Y5P4S (Immm) by DFT (PBEsol) -> computed band gap 0.00 eV
orthorhombic Zn<sub>2</sub>AuLaSi (Imm2), -1.2% uniaxial strain along [100] by DFT (PBEsol) -> computed band gap 0.00 eV
BeZn3S3Se (Cm) by rVV10 -> computed band gap 2.26 eV
orthorhombic Cu<sub>2</sub>SrO<sub>3</sub> (Cmmm), +3% uniaxial strain along [001] by DFT (PBEsol) -> computed band gap 0.00 eV
orthorhombic Al<sub>3</sub>Ag<sub>3</sub>Ti<sub>2</sub> (Pmmm) by hybrid DFT (HSE06) -> computed band gap 0.00 eV
tetragonal ZnPt<sub>5</sub>Fe<sub>2</sub> (I4/mmm), spins ferromagnetic by hybrid DFT (HSE06) -> computed band gap 0.00 eV
orthorhombic ordered Cd<sub>0.25</sub>Hg<sub>0.75</sub>Te (Pmn2<sub>1</sub>), -2.25% biaxial strain in the (001) plane by GAM -> computed band gap 0.00 eV
trigonal SnPbMgS<sub>3</sub> (P3m1) by DFT (r2SCAN) -> computed band gap 0.35 eV
monoclinic C<sub>22</sub>H<sub>14</sub>N<sub>2</sub> (P2<sub>1</sub>/c) by HSE06+D3(BJ) -> computed band gap 2.87 eV
trigonal VNbTaN<sub>3</sub> (P3m1), +1.5% biaxial strain in the (0001) plane by SCAN -> computed band gap 0.00 eV
tetragonal Ni<sub>2</sub>Ru<sub>4</sub>Lu<sub>5</sub>La (I4/mmm) by hybrid DFT (HSE06) -> computed band gap 0.00 eV
trigonal CdMg<sub>2</sub>S<sub>2</sub>Te (P3m1) by rev-vdW-DF2 -> computed band gap 0.00 eV
triclinic C<sub>14</sub>N<sub>2</sub>H<sub>6</sub>SeS (P1), at 1.5 GPa by r2SCAN+rVV10 -> computed band gap 1.51 eV
tetragonal FeTi<sub>2</sub> (I4/mmm) by DFT (PBEsol) -> computed band gap 0.00 eV
rhombohedral ordered InMo<sub>0.5</sub>W<sub>0.5</sub>N<sub>3</sub> (R3) by optB88-vdW -> computed band gap 1.34 eV
orthorhombic ReRb<sub>3</sub>O<sub>4</sub> (Imm2), -1.2% uniaxial strain along [001] by DFT (r2SCAN) -> computed band gap 2.11 eV
Fe4CoPd3 (P4/mmm) by hybrid DFT (HSE06) (remark: doubtful: it relaxed to a cell whose proportions differ from the given one's by over 8%) -> computed band gap 0.00 eV
C15 Ni<sub>2</sub>Sc, +2% uniaxial strain along [001] by hybrid DFT (HSE06) -> computed band gap 0.00 eV
trigonal Ga<sub>5</sub>InAsSb<sub>5</sub> (P3m1), on the lattice of InAl5AsSb5 by DFT (PBEsol) -> computed band gap 0.00 eV
cubic Fe<sub>13</sub>Ge<sub>3</sub> (Pm-3m), -0.75% uniaxial strain along [110] by hybrid DFT (HSE06) -> computed band gap 0.00 eV
rhombohedral MnSr<sub>2</sub>Br<sub>6</sub> (R-3), on the lattice of Ca2MnBr6 by evGW@r2SCAN -> computed band gap 6.13 eV
tetragonal Rb<sub>2</sub>TeO<sub>2</sub>F<sub>4</sub> (I4/m) by hybrid DFT (HSE06) -> computed band gap 5.38 eV
trigonal ordered Cd<sub>0.5</sub>Zn<sub>0.5</sub>S (P3m1) by HSE06@PBE -> computed band gap 2.39 eV
tetragonal Sn<sub>4</sub>CuPt<sub>3</sub>Ba<sub>2</sub> (P-4m2), +3% uniaxial strain along [001] by DFT (PBEsol) -> computed band gap 0.00 eV